HSE06 gives Zn2Pd6B in Fm-3m a calculated bandgap energy of 0.00 eV. PBEsol predicts that WAs2 in C2/m (+2.4% biaxial strain in the (100) plane, other dimensions held) has an optical reflectance for 589 nm light of 48.10 %, a refractive index at 589 nm of 4.310, an Im(ñ) at 589 nm of 2.241, a refractive index at 193 nm of 1.682 and an Im(ñ) at 193 nm of 2.982. PBEsol predicts that PbCuSeF in P4/nmm (remark: without LO-TO splitting) has a highest optical phonon frequency at Γ of 243 cm^-1. In the lab, unstrained Cu2O (Pn-3m) shows an electron mass of 0.96 m_e. r2SCAN gives cuprite Cu₂O (+4.5% [110]/[001] shear strain) a m_e* of 0.97 m_0. HSE06 predicts that Cs₂NaO₄Sb in I4̄ (under 2 GPa) has an a of 6.416 Å, a unit-cell parameter c of 8.096 Å, a density ρ of 4.729 g/cc, an average nearest-neighbor distance ⟨d_NN⟩ of 2.225 Å, a shortest center-to-vertex distance in the O coordination polyhedron of 1.882 Å and a longest O–neighbour distance in the first coordination sphere of 1.882 Å. HSE06+D3 predicts that C₁₄H₁₄Cl₂N₂O₄Pt in C2/c (remark: doubtful) has a hole effective mass (harmonic mean over directions) of 9.216 m_0. BLYP gives Ge2SnSiO8 in Pmmm a calculated bandgap energy of 1.41 eV. Experimentally, unstrained CoF3K (perovskite, Pm-3m) has a density of 3.82 g/cm³. r2SCAN gives CoF₃K in P4/mmm ([001] axis strained uniaxially by -0.75%) an a of 4.025 Å, a unit-cell parameter c of 4.031 Å, a density ρ of 3.941 g/cc, an average nearest-neighbor distance ⟨d_NN⟩ of 2.180 Å, a shortest center-to-vertex distance in the K coordination polyhedron of 2.846 Å and a longest K–neighbour distance in the first coordination sphere of 2.848 Å.